According to r2SCAN ΔSCF, an O atom (of a hydroxyl; neighbours Ga at 1.90 Å (which has 5 O), Zn at 2.10 Å (4 O), Zn at 2.13 Å (4 O); H at 0.993 Å; 0.99 Å from the defect) at interstitial H (charge +1; as a hydroxyl; nearest metals Ga at 2.3 Å, Zn at 2.4 Å, Zn at 2.5 Å, Zn at 2.5 Å and Ga at 2.9 Å) in InGaZnO4 (amorphous, low density, 5.53 g/cm³) (remark: a learned potential made the glass; without the cell's charged background, about 0.2 eV higher per unit of positive charge) has a core-level O 1s binding-energy shift (relative to its element's mean in the defect-free film) of 1.59 eV.

At the transition-state theory with Eckart tunneling on r2SCAN-D4//ωB97X-D3(BJ) level, the gas-phase insertion pathway from SiCl(CH3)3 + SiF2 to CH3SiCl(CH3)SiF2CH3 (remark: the same calculation in ωB97M-V missed its lab check on rates; may be far slower at low pressure) shows a log10 of the rate constant in cm³ molecule⁻¹ s⁻¹ (100 °C, high-pressure limit) of -31.9, a log10 of the rate constant in cm³ molecule⁻¹ s⁻¹ (200 °C, high-pressure limit) of -28.3, a log10 of the rate constant in cm³ molecule⁻¹ s⁻¹ (300 °C, high-pressure limit) of -25.9 and a log10 of the rate constant in cm³ molecule⁻¹ s⁻¹ (400 °C, high-pressure limit) of -24.2.